At the r2SCAN level, interstitial C near the interface of amorphous Al2O3 on amorphous InGaZn4O7 (2.0 Å into the amorphous Al2O3 from interface 2, bonded to 1 Al + 2 O at charge +2, bonded to 2 Al + 1 O at charge 0) (remark: one site in one model; shallow levels aren't counted; includes a wider rearrangement of the stack) shows a stable charge across the gap of amorphous InGaZn4O7 of 2 e.